Calculated properties

We ran r2SCAN+rVV10 on Sn(100) on B-ended TaB2(0001) (aluminium diboride structure) and found that its separation work is 1.49 J/m², its Young contact angle θ_Y is 0 deg and its interface distance d_int is 2.42 angstrom.
We ran r2SCAN+rVV10 with HSE06 band edges on V2AlC (0001) [P6_3/mmc] deposited on PtO2 (100) [Pnnm] (remark: this method failed a lab check: a barrier's change between two metals on one substrate) and found that its Schottky barrier to the conduction band is 1.03 eV and its Schottky barrier to the valence band is 1.08 eV.
We ran r2SCAN+rVV10 on SnSe (010) [Cmcm]/CuAlTe2 (001) [I-42d] and found that its ideal work of separation (W_sep) is 0.21 J/m², its shortest interatomic distance across the interface is 3.67 angstrom and its interface dipole is -0.31 eV.
When P-4m2 Si3Ge(112) [diamond structure (110)] on R-3m KLaO2(10-14) is calculated with r2SCAN+rVV10 with HSE06 band edges, the valence band discontinuity ΔE_v (positive if higher in the film) is 2.56 eV and the conduction band discontinuity ΔE_c (positive if higher in the film) is -1.75 eV.
We ran r2SCAN+rVV10 on Ti3InN (100) [Pm-3m]/SrO (100) [Fm-3m] and found that its shortest interatomic distance across the interface is 2.03 angstrom and its interface dipole is 3.27 eV.
We ran HSE06 with spin–orbit coupling on ZnSe/ZnS0.4375Se0.5625 on ZnSe(001) and found that its conduction band discontinuity ΔE_c (positive if higher in the second layer) is 0.066 eV, its valence band discontinuity ΔE_v (positive if higher in the first layer) is 0.160 eV, its calculated energy gap of the first layer is 2.323 eV and its calculated energy gap of the second layer is 2.549 eV.
We ran r2SCAN+rVV10 on Im-3m Nb(110) on Pm-3m YPt3(110) and found that its ideal work of separation (W_sep) is 5.05 J/m², its shortest interatomic distance across the interface is 2.60 angstrom and its contact potential difference Φ(film) − Φ(substrate) is -0.26 eV.
When Lu2O3 (110) [Ia-3]/NiAl (110) [Pm-3m] is calculated with r2SCAN+rVV10 (remark: this method missed its lab check), the out-of-plane ε_∞ of the film is 3.93.
When a TiB2 contact on GaN (000-1) is calculated with r2SCAN with HSE06 band edges (remark: this method failed its lab check), the Schottky barrier to the conduction band is 0.20 eV and the Schottky barrier to the valence band is 2.95 eV.
When Ir (110) [Fm-3m]/Sr3BiN (110) [Pm-3m] is calculated with r2SCAN+rVV10, the shortest interatomic distance across the interface is 1.86 angstrom and the interface dipole is 3.82 eV.
We ran a dielectric-dependent hybrid with spin–orbit coupling on the β-Ga0.75Al1.25O3/β-AlGa0.75In0.25O3 heterojunction on a (−201) β-AlGa0.75In0.25O3 substrate and found that its conduction band discontinuity ΔE_c (positive if higher in the second layer) is -0.388 eV, its calculated energy gap of the first layer is 6.416 eV and its calculated energy gap of the second layer is 5.769 eV.
We ran r2SCAN+rVV10 on HfSi (001) [Pnma]/V3Ge (111) [Pm-3n] and found that its ideal work of separation (W_sep) is 3.83 J/m², its shortest interatomic distance across the interface is 2.37 angstrom and its contact potential difference Φ(film) − Φ(substrate) is -0.17 eV.